First-principles data

At the r²SCAN+rVV10 level, single In atom on freestanding 1T-HfS2 monolayer with one S vacancy in the top S layer (remark: this method missed its lab check) shows a depth of the deepest binding site below the free-atom energy (positive if bound) of 2.44 eV, an energy at the top of the pass-through barrier, relative to the atom far from the sheet of 1.44 eV, a most favourable site energy per In atom relative to bulk In of 0.21 eV, a transition-state energy for passing through the sheet, relative to bulk In of 4.09 eV, an energy at the global minimum site vs. adatom on the pristine sheet of -0.20 eV and an energy of the penetration transition state referenced to the adatom on the pristine sheet of 3.68 eV.

At the RPBE on rescaled r²SCAN geometries level, interstitial H paired with interstitial N in Cu (copper) (Fm-3m) (108-site cell, pair separation 2.70 Å, 2 common host neighbours, H with 6 and N with 6 Cu neighbours) (remark: not checked against measurements) shows a binding energy of the complex (positive if association is favoured) of -0.022 eV.

According to HSE06+rVV10 on r²SCAN+rVV10 geometries, lone yttrium adatom on suspended monolayer graphene with a carbon monovacancy (remark: the same calculation in r2SCAN+rVV10 missed its lab check) has a depth of the deepest binding site below the free-atom energy (positive if bound) of 6.51 eV, an energy at the top of the pass-through barrier, relative to the atom far from the sheet of -0.90 eV, an energy at the global minimum site vs. adatom on the pristine sheet of -4.82 eV and an energy of the penetration transition state referenced to the adatom on the pristine sheet of 0.79 eV.

According to PBEsol on rescaled r²SCAN geometries, the complex of off-centre F_Al with one O interstitial in Al (aluminum) (Fm-3m) (108-atom host supercell, solutes separated by 3.21 Å, no host atom adjacent to both, 3 aluminum atoms around F and 3 around O) (remark: not checked against measurements; takes r2SCAN's k-mesh correction, which is too large for this functional; may include binding to the vacancy beside F; the interaction reaches far, so further shells and periodic images may matter) has a binding energy of the complex (positive if association is favoured) of 0.183 eV.

According to HSE06+rVV10 on r²SCAN+rVV10 geometries, one yttrium atom on a suspended hexagonal BN single layer with a four-atom nanopore centred on a missing N site, its three neighbours also missing (remark: the same calculation in r2SCAN+rVV10 missed its lab check) has a depth of the deepest binding site below the free-atom energy (positive if bound) of 12.94 eV, an energy at the top of the pass-through barrier, relative to the atom far from the sheet of -12.95 eV, an energy at the global minimum site vs. adatom on the pristine sheet of -12.42 eV and an energy of the penetration transition state referenced to the adatom on the pristine sheet of -12.42 eV.

At the r²SCAN+rVV10 level, single Fe atom on freestanding 1T-PtS2 monolayer with one S vacancy in the top S layer (remark: this method missed its lab check; a lower state that displaces an atom of the sheet isn't counted) shows a depth of the deepest binding site below the free-atom energy (positive if bound) of 4.24 eV, a most favourable site energy per Fe atom relative to bulk Fe of 0.65 eV and an energy at the global minimum site vs. adatom on the pristine sheet of -1.84 eV.

At the rev-vdW-DF2 on r²SCAN+rVV10 geometries level, Ca adatom on free-standing 1H-WS2 monolayer with a W monovacancy (remark: the same calculation in r2SCAN+rVV10 missed its lab check) shows a depth of the deepest binding site below the free-atom energy (positive if bound) of 5.73 eV, an energy at the top of the pass-through barrier, relative to the atom far from the sheet of -3.92 eV, an energy at the global minimum site vs. adatom on the pristine sheet of -4.87 eV and an energy of the penetration transition state referenced to the adatom on the pristine sheet of -3.05 eV.

According to PBEsol on rescaled r²SCAN geometries, a pair of O atoms occupying interstitial sites in RuAl (ruthenium aluminide) (Pm-3m) (isostructural with CsCl, 108 atomic sites per supercell) (remark: not checked against measurements; the interaction reaches far, so further shells and periodic images may matter) has a maximum binding energy among the configurations examined (attraction positive) of -0.219 eV.

According to r²SCAN+rVV10, one Pt atom on free-standing pristine monolayer 1H-MoTe2 (remark: this method missed its lab check) has a depth of the deepest binding site below the free-atom energy (positive if bound) of 4.12 eV, an energy at the top of the pass-through barrier, relative to the atom far from the sheet of -2.70 eV, a most favourable site energy per Pt atom relative to bulk Pt of 1.99 eV and a transition-state energy for passing through the sheet, relative to bulk Pt of 3.41 eV.

According to rev-vdW-DF2 on r²SCAN+rVV10 geometries, one tin atom on an unsupported 1T-SnS2 monolayer with two sulfur vacancies, one on each side, at the closest possible distance (remark: the same calculation in r2SCAN+rVV10 missed its lab check) has a depth of the deepest binding site below the free-atom energy (positive if bound) of 3.61 eV, an energy at the top of the pass-through barrier, relative to the atom far from the sheet of -1.95 eV, an energy at the global minimum site vs. adatom on the pristine sheet of -0.87 eV and an energy of the penetration transition state referenced to the adatom on the pristine sheet of 0.79 eV.

According to r²SCAN+rVV10, single Rh atom on freestanding 1H-MoTe2 monolayer with an Te divacancy formed by removing the top and bottom Te atoms of one column (remark: this method missed its lab check) has a depth of the deepest binding site below the free-atom energy (positive if bound) of 4.94 eV, an energy at the top of the pass-through barrier, relative to the atom far from the sheet of -4.44 eV, a most favourable site energy per Rh atom relative to bulk Rh of 0.85 eV, a transition-state energy for passing through the sheet, relative to bulk Rh of 1.35 eV, an energy at the global minimum site vs. adatom on the pristine sheet of -1.87 eV and an energy of the penetration transition state referenced to the adatom on the pristine sheet of -1.36 eV.

According to RPBE on r²SCAN+rVV10 geometries, one Ru atom on free-standing monolayer h-BN with a single B vacancy, at 2% biaxial tension (remark: the same calculation in r2SCAN+rVV10 missed its lab check) has a depth of the deepest binding site below the free-atom energy (positive if bound) of 8.26 eV, an energy at the top of the pass-through barrier, relative to the atom far from the sheet of -6.47 eV, an energy at the global minimum site vs. adatom on the pristine sheet of -7.72 eV and an energy of the penetration transition state referenced to the adatom on the pristine sheet of -5.94 eV.